DFT results

C interstitial at the asymmetric Σ75 (3 -4 0)/(2 -11 10) grain boundary in fcc Rh (misorientation 52.2°), MLFF-screened site, rank 128 out of 141 counting from the most stable, areal solute concentration 0.92 atoms/nm²
functional: RPBE
remark: not checked against measurements
segregation energy from its most stable site in bulk Rh (negative if bound): 0.78 eV